Calculated properties

Calculations on orthorhombic LaNi5Al7 in #44 with DFT-r2SCAN yield an average atomic basin volume of lanthanum from Bader analysis of 19.8 Å^3, an average atomic basin volume of nickel from Bader analysis of 18.2 Å^3 and an average atomic basin volume of aluminum from Bader analysis of 10.7 Å^3.
Calculations on RbB5O6(OH)4·2H2O in Aea2 with r2SCAN+rVV10 yield an effective mass of holes in the a direction of 15 m₀, a m_h* (∥ b) of 20 m₀ and a m_h* along c of 20 m₀.
Calculations on triclinic C21H15NS2 in #2 with r2SCAN+rVV10 yield a zz component of the N electric-field-gradient tensor in its principal axis system of -7.90 ×10²¹ V/m², a η_Q(N) of 0.05, a magnitude of C_Q(N) of 3.91 MHz and a highest nuclear quadrupole resonance frequency of nitrogen of 2.97 MHz.
With DFT-r2SCAN, we obtain for orthorhombic Ca3RhPd2 in #65 a volume-normalized absorption cross section of a small nanosphere in water (400–700 nm) of 37 μm²/μm³ and a volume-normalized absorption cross section of a small nanosphere in water (700–1350 nm) of 4.9 μm²/μm³.
With DFT-r2SCAN, we obtain for cubic NiPdAuIn in #216 a N(E_F) including spin-orbit coupling of 0.47 per eV per atom.
With DFT-r2SCAN, we obtain for tetragonal Ti4Ru5Sn in #123 an E_f of -0.71 eV/atom.
With DFT-r2SCAN, we obtain for tetragonal Li6CuCl8 in #139 a m_e* (DOS) of 3.6 m₀, a N_c at 300 K of 1.7e+20 cm^-3, a ΔE to next CB (same spin) of 4.52 eV, an effective mass of a hole (m*_h) of 2.7 m₀, a hole density-of-states effective mass of 3.7 m₀ and a VB effective density of states at 300 K of 1.8e+20 cm^-3.
Calculations on Ba5Eu in Cmmm with DFT-r2SCAN yield a Bader partial charge averaged over Ba sites of 0.21 e and a Bader partial charge averaged over Eu sites of -1.03 e.
With DFT-r2SCAN, we obtain for tetragonal Y4GeAs2 in #122 (remark: metallic, and in good metals electrons carry most of the heat) a bulk/shear modulus ratio of 2.04, a longitudinal sound velocity of 4.71 km/s, a shear wave velocity of 2.56 km/s, an average acoustic velocity of 2.86 km/s, a Debye temperature θ_D of 295 K and a minimum lattice thermal conductivity of 0.66 W/m-K.
Calculations on orthorhombic ScZrSe2 in #44 with DFT-r2SCAN yield an ε″ (interband, 0.5 eV) of 19, an ε″ (interband, 0.75 eV) of 18, an ε″ (interband, 1 eV) of 13, an ε″ (interband, 1.25 eV) of 14, an ε″ (interband, 1.5 eV) of 14 and an ε″ (interband, 2 eV) of 13.
With DFT-r2SCAN, we obtain for tetragonal IrPd4Pt15 in #123 a PDOS(E_F) of iridium 5d orbitals per eV per atom of Ir of 2.16, a PDOS(E_F) of palladium 4d orbitals per eV per atom of Pd of 1.52 and a PDOS(E_F) of platinum 5d orbitals per eV per atom of Pt of 1.55.
With r2SCAN shifted to the HSE06 gap, we obtain for orthorhombic YPS in #62 a long-wavelength index of refraction of 3.21, an electronic part of the relative permittivity (ε_el) of 10.3, an index of refraction at 589 nm of 3.60, a static electronic birefringence of 0.351, an optical anisotropy Δn (589 nm) of 0.694 and a direct-transition absorption onset at α = 1 × 10⁴ cm⁻¹ of 0.95 eV.
Calculations on monoclinic MnIBr in #14 with r2SCAN+U+rVV10 yield an E_f of -1.04 eV/atom.
Calculations on SmF3 in Pnma with DFT-r2SCAN yield an average atomic basin volume of samarium from Bader analysis of 14.0 Å^3 and an average atomic basin volume of fluorine from Bader analysis of 12.4 Å^3.
With DFT-r2SCAN, we obtain for monoclinic Ag3SnF7 in #8 a pressure coefficient of the band gap dE_g/dP of -27.1 meV/GPa, a calculated V(dE_g/dV) of 1.53 eV and an inverse volume compressibility of 56.2 GPa.
With r2SCAN+rVV10, we obtain for orthorhombic Na6HgTe4 in #44 an E_f of -0.90 eV/atom.
With DFT-HSE06, we obtain for orthorhombic V2SiO5 in #70 a calculated energy band gap of 3.00 eV.
With DFT-r2SCAN, we obtain for trigonal Ti7Ga2 in #164 (remark: metallic, and in good metals electrons carry most of the heat) a bulk/shear modulus ratio of 2.23, a longitudinal sound velocity of 5.72 km/s, a shear wave velocity of 3.03 km/s, an average acoustic velocity of 3.38 km/s, a Debye temperature θ_D of 396 K and a minimum lattice thermal conductivity of 1.0 W/m-K.
Calculations on tetragonal NdOs4B4 in #86 with DFT-r2SCAN yield a PDOS(E_F) of neodymium 5d orbitals per eV per atom of Nd of 0.31, a PDOS(E_F) of osmium 5d orbitals per eV per atom of Os of 1.23 and a PDOS(E_F) of boron 2p orbitals per eV per atom of B of 0.19.
With r2SCAN+rVV10, we obtain for trigonal CsRbSn2Sb2 in #156 a n(Sn 5p) per atom summed over filled states of 2.6, a DOS-weighted average of E − E_VBM over occupied Sn 5p states of -2.57 eV, a n(Sb 5s) per atom summed over filled states of 1.7, a DOS-weighted average of E − E_VBM over occupied Sb 5s states of -9.21 eV, a n(Sb 5p) per atom summed over filled states of 3.7 and a DOS-weighted average of E − E_VBM over occupied Sb 5p states of -2.49 eV.
In experiments on FeNi (Fm-3m), the saturation magnetisation is 1.596 T (298 K). With DFT-r2SCAN, we obtain for orthorhombic FeNi in #62 a saturation magnetisation μ_0M_s of 1.86 T and a DOS spin polarization at E_F of -63 %.
With DFT-r2SCAN, we obtain for monoclinic Sr4Pt2Al3 in #12 an ε″ (interband, 3 eV) of 6.0 and an ε″ (interband, 5 eV) of 4.4.
With r2SCAN+rVV10, we obtain for triclinic C21H14BrClN2 in #2 a m_e* (DOS) of 6.8 m₀, a N_c at 300 K of 4.5e+20 cm^-3, a splitting between the lowest and second-lowest conduction bands of 0.03 eV, an effective mass of a hole (m*_h) of 13 m₀, a hole density-of-states effective mass of 8.4 m₀ and a VB effective density of states at 300 K of 6.1e+20 cm^-3.
Calculations on orthorhombic Li5PSe4F2 in #38 with DFT-r2SCAN yield a volume per atom of 18.4 Å³/atom.